First-principles data

Task: estimate the r²SCAN + transition-state theory with a kT/h prefactor result for a (Si2Ga)≡N• dangling bond near the Si3N4/polar Al0.25Ga0.75N interfaces (1.1 Å into the amorphous Si3N4 from interface 1, the metal face, (0001), of Al0.25Ga0.75N against Si3N4, total charge 0, reaction: N-H + H′2 → N-H′ + HH′) (remark: one path at one site in one model; an end point may not be fully relaxed; more than one step, with one saddle converged; not checked against measurements).
Answer: log10 of the backward rate constant in s⁻¹, including ZPE correction, at 125 °C -9.3 and log10 of the backward rate constant in s⁻¹, including ZPE correction, at 400 °C 0.0

Q: What does r²SCAN on r²SCAN+rVV10 geometries give for a surface Pd atom (bonded to 9 Pd, and to Si of the adsorbate; 0.1 Å above the adsorbate-free surface's top heavy atom) beside the adsorbed product of the step SiMe3(NMe2) → SiMe3* + NMe2* on pristine Pd(111) (coverage = 0.95/nm2) (remark: the product may have lower forms)?
A: The Bader charge on Pd in the ground state is -0.47 e and the final-state partial charge on Pd from Bader analysis, including the charge of the core hole is -0.22 e.

Task: estimate the harmonic transition-state theory on optB88-vdW//rev-vdW-DF2 result for the reaction cyclo[C(CHCH3)CHCHCHCHCH]* → cyclo[C(CHCH2)CHCHCHCHCH]* + H* on Ru(0001) (remark: the same calculation in rev-vdW-DF2 missed its lab check on barriers).
Answer: 200 °C forward rate constant, log10(k/s⁻¹) 6.2, 300 °C forward rate constant, log10(k/s⁻¹) 7.4, 400 °C forward rate constant, log10(k/s⁻¹) 8.3 and log10 of the reverse rate constant in s⁻¹ at 300 °C, per site at unit coverages 4.7

Q: What does transition-state theory on optB88-vdW//r²SCAN+rVV10 give for the reaction Mo(cht)(CO)3 → Mo(cht)(CO)2* + CO (Mo(cht)(CO)3 = tricarbonyl(cycloheptatriene)molybdenum) on OH/NH-covered β-Si3N4(0001), with 6.0 OH nm⁻² and 6.0 NH nm⁻² (10 Pa gas pressure, 1.50 nm² cell) (remark: r2SCAN+rVV10 missed its lab check on sticking probabilities; a higher saddle may lie on the way; the slab has a lower form)?
A: The Arrhenius activation energy of the surface reaction starting from the adsorbed state at 250 °C is 1.44 eV, the log10 of the first-order rate constant for reaction of the adsorbed species, in s⁻¹, at 250 °C is -1.3, the log10(k_rev/s⁻¹) at 250 °C is 8.4 and the log10 of the fraction of impinging molecules that react at 250 °C is -11.8.

Q: What does r²SCAN+rVV10 give for polar orthorhombic (Pca21) HfO2 with Sn on 12.5% of the cation sites (stress-free, one quasi-random Hf28Sn4O64 cell, uniform polarization reversal with the polar and spacer layers swapping roles)?
A: The mean anion travel with respect to the cation sublattice is 0.544 Å and the effective charge of an anion over its travel is -1.92 e.

Task: estimate the RPBE result for Mo self-diffusion along the Σ9 (114)[1-10] symmetric tilt grain boundary in bcc Mo (remark: the same calculation in r2SCAN missed its lab check).
Answer: molybdenum vacancy migration barrier in the [1-10] direction 1.00 eV, molybdenum vacancy migration barrier in the [22-1] direction 1.00 eV, Mo self-interstitial migration energy along [1-10] 0.44 eV and Mo self-interstitial migration energy along [22-1] 0.79 eV

Task: estimate the r²SCAN-D4//ωB97X-D3(BJ) result for gaseous HfF4(NH3) (name: amminetetrafluorohafnium) (remark: not checked against measurements; the ion is at best metastable).
Answer: negative-ion vertical detachment energy (ion made up of loosely held fragments) 2.47 eV

Q: What does r²SCAN+rVV10 give for pseudomorphic Zn on Rh(100) (remark: this method missed its lab check on wetting)?
A: The layer 1 addition energy per atom, relative to the equilibrium bulk metal (negative: wets) is -1.13 eV, the energy change per atom on transferring metal from its unstrained bulk to monolayer 2 is 0.07 eV, the energy change per atom on transferring metal from its unstrained bulk to monolayer 3 is 0.05 eV, the excess surface energy of the monolayer-covered substrate over the bare substrate, bulk-metal reference is -2.53 J/m2, the adsorption energy per atom of the first monolayer, free-atom reference (positive = exothermic) is 2.82 eV and the E_buried − E_overlayer per film atom, for the first monolayer under the top substrate layer is 0.55 eV.